{"compound": "FeMoSi2", "space_group": "P21", "system": "ε_biax = +1% in the (001) plane", "method": "DFT (PBEsol)", "total magnetic moment per atom [μB per atom]": 0.09}
{"compound": "Mn2CuZn", "space_group": "P4/mmm", "system": "cell parameters taken from Mn2AuZn", "method": "DFT (PBEsol)", "total magnetic moment per atom [μB per atom]": 0.00}
{"compound": "CoAg2Cu", "space_group": "R3m", "method": "DFT-LDA", "total magnetic moment per atom [μB per atom]": 0.38}
{"compound": "Ru4HgPb", "space_group": "P-6m2", "method": "DFT (PBE)", "remark": "doubtful", "total magnetic moment per atom [μB per atom]": 0.38}
{"compound": "GdYBr6", "system": "isolated sheet", "method": "r2SCAN meta-GGA", "total magnetic moment per atom [μB per atom]": 0.88}
{"compound": "NiCl2", "system": "sheet, on the lattice of ZnCl2", "method": "DFT (PBE)", "total magnetic moment per atom [μB per atom]": 0.67}
{"compound": "SrCo2P2", "space_group": "I4/mmm", "system": "+0.8% uniaxial strain along [001]", "method": "DFT-LDA", "total magnetic moment per atom [μB per atom]": 0.00}
{"compound": "MnFeCo", "space_group": "I4mm", "system": "-3% uniaxial strain along [110], other dimensions held", "method": "BLYP", "remark": "doubtful", "total magnetic moment per atom [μB per atom]": 0.43}